DFT results

We ran r2SCAN+rVV10, harmonic on cubic PdSbAs (P2₁3, #198) and found that its root-mean-square displacement of Sb along one axis at 298 K by r2SCAN with dispersion forces is 0.0755 Å.